Si: silicon with 2 Cu and 1 Si added, structure a09a29 by PBEsol -> energy from the start 1.05 eV